{"compound": "ZnO", "system": "Sb_Zn center, charge +3, atom: Zn with 3 O at 1.90 Å, 5.4 Å from the defect", "method": "PBEsol ΔSCF on r2SCAN geometries", "remark": "such values missed their lab check, which had only other elements", "Zn 2p core-electron binding energy shift (ΔCEBE) relative to the pristine lattice [eV]": 1.57}
{"compound": "one molybdenum atom on an unsupported GaS monolayer with one sulfur vacancy on the upper side", "system": "at its adsorption site for approach from above", "method": "r2SCAN+rVV10", "net Bader charge of Mo [e]": 0.55, "Hirshfeld magnetic moment of Mo [μ_B]": 1.87, "spin moment of the whole cell (N↑ − N↓) [μ_B]": 2, "nearest-neighbor Mo–Ga distance [Å]": 2.47, "nearest-neighbor Mo–S distance [Å]": 2.54}
{"compound": "aqueous-phase scission of the silicon–oxygen bond in SiF3-OSi(OSiH3)3 (a molecular model for SiO2) by the OH⁻ ion", "system": "explicit solvation by 3 further H2O, 1 mol dm⁻³ etchant, by an associative mechanism", "method": "LC-ωPBE-D3(BJ)/SMD//B3LYP-D4", "remark": "this method missed its lab check; the change with temperature is unreliable", "log10 of the Eyring rate constant per bond (s⁻¹) at 80 °C and 1 M etchant": 2.7}
{"compound": "the reaction CHCCC* → CCCC* + H* on Ru(10-15)", "method": "rev-vdW-DF2", "remark": "not checked against measurements", "energy change of the surface reaction, each species adsorbed on its own [eV]": -0.17}